1. monoclinic KLiTl2O2 (Cm): r2SCAN+D3(BJ)-ATM formation energy -1.14 eV per atom
2. tetragonal Au2HgGeTe4 (I-42m): vdW-DF formation energy 0.02 eV per atom
3. orthorhombic La2PtCuZn4 (Amm2): PET-MAD-S 1.6 (machine-learned potential) formation energy -0.55 eV per atom
4. tetragonal ScHf2Rh3 (P4/mmm): r2SCAN+SOC formation energy -0.96 eV per atom
5. tetragonal MgSn4SeTe4 (I4mm): AM05 formation energy -0.39 eV per atom
6. TiMoCu (P4/nmm): HSE (remark: doubtful: it includes the strain energy of another functional's geometry) formation energy -0.15 eV per atom
7. Ti2Si (P63/mmc): MS1 formation energy -0.57 eV per atom
8. tetragonal TaNb2Si2 (P4/mbm): r²SCAN formation energy -0.69 eV per atom